r2SCAN meta-GGA run on gallium(III) antimonide (GaSb) (#216), Si_Sb at the Sb core of the 90° Shockley partial dislocation, Burgers vector 1/6⟨112⟩, line along ⟨110⟩, glide plane (111), core structure: glide set, with the double-period reconstruction, one defect per 17.3 Å of line finished: distance from Si to its nearest atom (at the core, charge -1) = 2.40 Å, Löwdin charge of Si (at the core, charge -1) = 0.02 e, distance of its best site from the core's centre (charge -1) = 1.3 Å, excess Voronoi volume of its best site in the clean core (charge -1) = 5.1 %